First-principles data

Compound  Symmetry  Theory  Im ε$_{inter}$ at ħω = 3 eV  Im ε$_{inter}$ at ħω = 5 eV
Ru5Rh4  I4/mmm  DFT-r2SCAN  20  4.1